Calculated properties

Ti3Sn [Pm-3n], (100) surface by r²SCAN -> WF 3.70 eV
Cu2GaGe [P-3m1] by r²SCAN -> volume 15.3 Å^3/atom
RuRhInSb4 [P21/c] by r2SCAN+rVV10 -> ΔHf -0.33 eV atom⁻¹
spinel Zn2SiO4 by r²SCAN -> mass density 5.48 g/cm3, energy above the convex hull of competing phases 100 meV per atom, E_coh 4.87 eV atom⁻¹ [experimental value: Zn2SiO4 (rhombohedral, R-3): density = 4.2 g/cm³]
VOSe [C2/m] by r2SCAN+rVV10 -> volume 16.2 Å^3/atom
MoGeBi [P-4m2] by r2SCAN+rVV10 -> ΔHf -0.04 eV atom⁻¹
Ba2Ge [Fm-3m], (110) surface by r²SCAN -> surface energy γ 0.45 J/m2
Ta4NiH5 [P-4m2] by a learned potential, on a structure that the potential relaxed and DFT didn't -> MLIP-relaxed volume (no DFT relaxation) 9.54 Å^3/atom, formation energy from a machine-learning potential on its own relaxed structure without DFT relaxation -0.129 eV atom⁻¹, ΔE_MLIP vs. competing phases (MLIP-relaxed, not DFT-relaxed) 63 meV per atom